Calculated properties

1. YRhSe in F-43m: DFT (r2SCAN) calculated bandgap energy 0.00 eV